{"formula": "C2H2N6O4", "sg": "P21/c", "case": "at 6 GPa", "xc": "r2SCAN+D4", "calculated min. direct gap [eV]": 3.194}